When AgCu2SnSe4 (No. 121) is calculated with r2SCAN meta-GGA (remark: metallic, and in good metals electrons carry most of the heat), the ratio of bulk to shear moduli (K/G) is 3.63, the longitudinal sound velocity vL is 3.81 km/s, the transverse sound velocity is 1.71 km/s, the mean sound speed is 1.93 km/s, the Debye temperature is 200 K and the κL,min is 0.49 W/mK.